Simulation summary

formula & symmetry & system & theory & remark & result \\
\hline
AlN(10$\bar{1}$0) with 1 ML NH$_{2}$ atop surface Al and 1 ML H atop surface N (one per site) & - & band of the bend of NH bonded to three Al (the 2nd highest in wavenumber of 4 such; one mode per cell) at the reacting site after the step N-H* + SiMe3(NMe2) → N-SiMe3* + HNMe2, 0.9 nm² cell & PBEsol & not checked against measurements; the product may have lower forms; rough, from few k-points & IR band intensity per simulation cell (sum over both field directions parallel to the surface) 510 km/mol \\
gas-phase reaction cyclo[C(CH2CH3)(SiI3)CHCHCHCH] → cyclo[C(CHCH3)CHCHCHCH] + SiHI3 & - & - & ωB97M-V//PBE0-D3(BJ) & not checked against measurements & reaction enthalpy Δ$_{r}$H at T = 298 K 128.9 kJ mol⁻¹ \\
decomposition of SiCl$_{2}$I$_{2}$* into SiCl$_{2}$I* and I* over Si/Ti-terminated TiSi$_{2}$(131) in the C54 phase (lattice constants ordered a < b < c) & - & - & harmonic transition-state theory on rev-vdW-DF2 & this method missed its lab check on barriers; an adsorbate has partly split; it probably has a faster way to split & base-10 logarithm of the forward reaction rate constant in s⁻¹ at 200 °C 12.0; base-10 logarithm of the forward reaction rate constant in s⁻¹ at 300 °C 12.0; base-10 logarithm of the forward reaction rate constant in s⁻¹ at 400 °C 12.0 \\
gaseous Rh(EtCp)(CO)2⁺ & - & doublet, cation of: dicarbonyl(ethylcyclopentadienyl)rhodium & ωB97X-D3(BJ) & - & shortest center-to-ligand Rh-C distance 1.958 angstrom; maximum centre-to-ligand Rh–C distance 2.257 angstrom; angle subtended at Rh by two C atoms 96 °; C-Rh-EtCp angle 130 degrees \\
gas-phase conversion of MoOF$_{4}$ to MoOClF$_{3}$ via protonolysis by HCl with release of HF & - & - & transition-state theory with Eckart tunneling on ωB97M-V//ωB97X-D3(BJ) & this method missed its lab check on rates; part of the path wasn't followed, so the barrier may be higher & high-pressure-limit log₁₀(reaction efficiency per collision) at 100 °C -10.8; high-pressure-limit log₁₀(reaction efficiency per collision) at 200 °C -9.4; high-pressure-limit log₁₀(reaction efficiency per collision) at 300 °C -8.4; high-pressure-limit log₁₀(reaction efficiency per collision) at 400 °C -7.7 \\
uncovered (100) face of Si$_{0.5}$Ge$_{0.5}$, reconstructed into asymmetric dimers with primitive (2×2) periodicity & - & N atom (bonded to 2 C, and to Si of the surface) of intact adsorbed pyridine, coverage 0.82 per nm² & HSE06 ΔSCF on r²SCAN+rVV10 geometries & not checked against measurements; one random arrangement of the alloy; less sure, as electrons probably drifted into a level that the hole pulls down & core-level N 1s binding-energy shift (relative to N bonded to 2 C in gaseous pyridine) 0.86 eV \\
the gas-phase reaction MoOCl4 + SiH3OH → Mo(OSiH3)(OH)Cl4 & - & second reactant: a molecular model of a lone silanol, in its smallest model; surface modeled: silica & ωB97M-V//ωB97X-D3(BJ) & not checked against measurements & enthalpy change of the reaction at 298 K 37.0 kJ mol⁻¹; ΔG$_{rxn}$ (100 °C, 1 bar) 98.2 kJ mol⁻¹; ΔG$_{rxn}$ (200 °C, 1 bar) 115.1 kJ mol⁻¹; ΔG$_{rxn}$ (300 °C, 1 bar) 131.8 kJ mol⁻¹; ΔG$_{rxn}$ (400 °C, 1 bar) 148.4 kJ mol⁻¹ \\
amorphous TiO2 with 4.1 OH per nm² & - & reaction O-H* + MoO2(acac)2 → O-MoO(OH)(acac)2* (MoO2(acac)2 = bis(acetylacetonato)dioxomolybdenum), 1.46 nm² cell, gas at 10 Pa & transition-state theory on r²SCAN+rVV10 & this method missed its lab check on sticking probabilities; a higher saddle may lie on the way; a lower path may exist; a lower, reacted state exists; one patch of a glass that a learned potential made; the product can fall back, so it assumes a further step that takes 1 s; with estimated vibrations & log10 of the net rate per site in s⁻¹ at 150 °C, for this reaction in the absence of competing ones -7.2; log10 of the net rate per site in s⁻¹ at 250 °C, for this reaction in the absence of competing ones -6.4; log10 of the net rate per site in s⁻¹ at 350 °C, for this reaction in the absence of competing ones -8.1; log10 of the net rate per site in s⁻¹ at 450 °C, for this reaction in the absence of competing ones -9.4 \\
amorphous SiO$_{2}$ surface bearing 4.1 OH groups per nm² & - & reaction O-H* + Hf(MeCp)2Me(OMe) → O-Hf(MeCp)2Me* + MeOH (Hf(MeCp)2Me(OMe) = methoxo(methyl)bis(methylcyclopentadienyl)hafnium), 1.45 nm² cell, gas at 10 Pa & transition-state theory on rev-vdW-DF2//r²SCAN+rVV10 & this method missed its lab check on sticking probabilities; one patch of a glass that a learned potential made; the reference surface relaxed to a lower form; the slab has a lower form & log10 of the net rate per site in s⁻¹ at 150 °C, for this reaction in the absence of competing ones 2.0; log10 of the net rate per site in s⁻¹ at 250 °C, for this reaction in the absence of competing ones 1.1; log10 of the net rate per site in s⁻¹ at 350 °C, for this reaction in the absence of competing ones 0.2; log10 of the net rate per site in s⁻¹ at 450 °C, for this reaction in the absence of competing ones -0.5 \\
monoclinic hafnium oxide & P2$_{1}$/c & carbon–silicon complex ($\mathrm{C_{O}}$–$\mathrm{Si_{Hf}}$), charge +1, spin 1/2, on the O site with 4 Hf at a mean 2.20 Å, about C1 symmetry, nucleus: O with 3 Hf at 2.06 to 2.14 Å, 2.7 Å from the atom with the most spin & PBEsol on HSE06 geometries & this charge is never the stable one & ¹⁷O Fermi contact term -14.9 MHz; ¹⁷O dipolar hyperfine coupling T (A∥ = a$_{iso}$ + 2T) -4.29 MHz; quadrupolar coupling constant χ of oxygen-17 -1.08 MHz; Voronoi atomic spin population ρ 0.031 electrons \\
bare tungsten(110) & - & reaction HfCp(NMe2)3 → C11H22HfN3* + H* (by C-H scission; HfCp(NMe2)3 = (cyclopentadienyl)tris(dimethylamido)hafnium) at a full inhibitor layer of diethyl sulfide (bound by Et2S → C2H5S* + C2H5*; 2.7 per nm²), less one molecule per cell,, 1.48 nm² cell & r²SCAN+rVV10 & not checked against measurements; the inhibitors move aside, over an unknown barrier & ΔE, separated reactants → adsorbed products -1.46 eV \\
amorphous In-Ga-Zn oxide (In:Ga:Zn = 3:1:1) & - & O atom (neighbours Ga at 1.85 Å (which has 4 O), In at 2.09 Å (6 O), In at 2.10 Å (6 O)), defect-free, quenched sample 1, 1 eV broadening, energy scale calibrated to ZnO's measured peak & r²SCAN with a full core hole & not checked against measurements; a learned potential made the glass & maximum cross-section σ$_{max}$ of the 1st of 3 O K-edge absorption peaks 0.83 Mb; cross section at the 2nd of 3 maxima in the O K-edge NEXAFS 1.05 Mb; O K-edge absorption cross section at the 3rd of 3 peaks 0.31 Mb \\